Calculated properties

The reaction CH3* + H* → CH4(g) (recombinative desorption) at two bonded surface atoms (Al-CH3 and Sb-H) on otherwise clean AlSb(110) surface (periodic surface cell, 1.61 nm²) was studied in rev-vdW-DF2//r2SCAN+rVV10 (remark: r2SCAN+rVV10 missed its lab check on barriers), where its activation barrier equals 1.14 eV and its reverse barrier (from the adsorbed products) equals 1.47 eV.

The Si<sub>Ga</sub>–Zn<sub>Ga</sub> center in IGZO (InGaZnO<sub>4</sub>) (space group P2/m) (cation-ordered cell, M = 1 μB at charge +1, M = 0 μB at charge 0) was studied in DD-r2SCAN (remark: such values missed their lab check), where its vertical emission energy if radiative (electron capture at charge +1) equals 1.83 eV, its vertical photoionization energy (electron release from charge 0) equals 4.01 eV, its vertical emission energy if radiative (hole capture at charge 0) equals 0.07 eV and its vertical photoionization energy (hole release from charge +1) equals 2.25 eV.

A Si atom (bonded to 1 H at 1.48 Å, 1 O at 1.76 Å and 2 Si at 2.33 to 2.34 Å; bonded to the added H; 0.9 Å into the Si from the interface) at interstitial H (charge +1; 0.1 Å into the amorphous SiO2 from the interface) in a stack of SiO<sub>2</sub> on (110) silicon was studied in r2SCAN ΔSCF on HSE06 geometries (remark: atoms' shifts narrowly missed their lab check; one small model of the interface; atoms move off their sites; the frozen core made Si's shifts 12% too large in test molecules), where its core-level Si 2p binding-energy shift (relative to the same atom without the defect) equals 0.93 eV.

Within r²SCAN, a Ge dangling bond (backed by three O) after F addition, near the GeO<sub>2</sub>/Ge(110) interface (at a depth of 2.0 Å in amorphous GeO<sub>2</sub> from interface 2) (remark: one site in one model; shallow levels aren't counted; a lower structure may be missing) is found to have a stable charge across the gap of Ge of 0.00 e.

Within PBEsol on HSE06 geometries, Ag on Ga's site in beta-Ga2O3 (space group C2/m) (charge 0, spin 1, on the Ga site with 6 O at a mean 2.00 Å, about Cs symmetry, nucleus: Ga with 4 O at 1.83 to 1.86 Å, 3.36 Å from the atom with the most spin, mean of 2 alike) (remark: the isotropic part lacks core polarization) is found to have an isotropic ⁶⁹Ga hyperfine coupling a of -5.21 MHz and an axial ⁶⁹Ga hyperfine coupling b (A∥ = a + 2b) of 1.26 MHz.

Within PBEsol ΔSCF on r2SCAN geometries, the N<sub>O</sub>–Cu<sub>i</sub> center in corundum (aluminum oxide) (charge 0, atom: N with 4 Al at 1.85 to 1.97 Å and 1 Cu at 1.92 Å, part of the defect) (remark: such values missed their lab check) is found to have a core-level N 1s binding-energy shift (relative to N on O's site at charge -1) of 1.16 eV.

the reaction Ni(tmeda)Cl2* → Ni(CH3N(CH2)CH2CH2N(CH3)CH3)Cl2* + H* on Al/Ni-terminated NiAl(110) precovered with 21.9 Ni per nm² (1.64 nm² cell, tmeda: tetramethylethylenediamine) was studied in optB88-vdW//rev-vdW-DF2 (remark: the same calculation in rev-vdW-DF2 missed its lab check on clean surfaces' barriers; the program warned about an electronic state; an adsorbed state may be short-lived), where its activation barrier from the adsorbed reactant equals 0.81 eV.

The recoil ejection of HfF4 from the surface of reconstructed amorphous HfO<sub>2</sub> with F (whole-group outward normal kick of HfF<sub>4</sub> (shared ligands counted), surface bonds 2 Hf-O + 3 F-Hf, Hf depth 1.90 Å below the highest atom, 1.19 nm² cell at 0 K) was studied in r2SCAN+rVV10 on r2SCAN geometries (remark: not checked against measurements; a learned potential made the glass), where its frozen-atom removal energy (to take neutral HfF4 far away with every atom frozen) equals 13.37 eV.